Computed values

With HSE06-D3//r2SCAN+rVV10, we obtain for ZrCp(NMe2)3 adsorbed on dried amorphous SiO2, with strained, exposed Si and 1.4 free OH per nm² (coverage 0.69 per nm², intact) (remark: the same calculation in r2SCAN+rVV10 missed its lab check; partly dissociated, with a bond stretched by over 18%; one small patch, and a learned potential made the glass; the surface is metastable, as it has a lower form; at best metastable, as a reacted form is lower in r2SCAN+rVV10) an E<sub>ads</sub> (negative for stable adsorption) of -3.49 eV.
With r2SCAN+rVV10, we obtain for SiCl4 adsorbed on Si(111), with one CH3 on each top Si atom (coverage 0.87 per nm², intact) (remark: not checked against measurements) an E<sub>ads</sub> (negative for stable adsorption) of -0.32 eV.